Computed values

amorphous HfO2 with 6.7 OH per nm², then modified (OH replaced by Cl: 1.7 per nm²), recoil ejection of Hf from the surface, kick along the outward normal to the Hf atom, which has 6 Hf-O and 1 Hf-Cl bonds to the surface and lies 3.57 Å below the highest atom, 1.19 nm² cell at 0 K, one trajectory after a recoil of 12.68 eV | r2SCAN molecular dynamics (remark: may be off, as the trajectory didn't conserve energy well; a learned potential made the glass) | angle of its flight from the normal (as the HfCl(OH)3 comes clear): 6 degrees | kinetic energy of its lateral motion (as the HfCl(OH)3 comes clear): 0.00 eV | kinetic energy of its rotation and vibration (as the HfCl(OH)3 comes clear): 1.60 eV | kinetic energy of the slab (as the HfCl(OH)3 comes clear): 1.73 eV | largest displacement in the slab (as the HfCl(OH)3 comes clear): 2.30 Å